Calculated properties

Task: estimate the HSE06 on r²SCAN geometries result for an O atom (bonded to 2 In, 1 Ga and 1 Zn; 2.73 Å from the defect) at interstitial H (charge -1; as H on metal; nearest metals Zn at 1.7 Å, In at 1.8 Å, Zn at 2.8 Å, In at 2.8 Å and Ga at 2.9 Å) in am-InGaZnO4 (remark: such values missed their lab check; a learned potential made the glass; usually not the lowest form at this charge).
Answer: oxygen-17 quadrupolar coupling C_Q -1.86 MHz

Task: estimate the HSE06 on r²SCAN geometries result for an O atom (bonded to 3 Ga; 2.46 Å from the defect) at an O vacancy holding one H (charge -1; as H on metal; the missing O was bonded to 4 Ga; nearest metals Ga at 1.9 Å, Ga at 2.1 Å, Ga at 2.2 Å, Ga at 2.3 Å and Ga at 3.2 Å) in am-Ga2O3 (remark: such values missed their lab check; a learned potential made the glass; metals trap two of the electrons, and in HSE06 such forms are almost never as stable as charge +1).
Answer: oxygen-17 quadrupolar coupling C_Q 6.27 MHz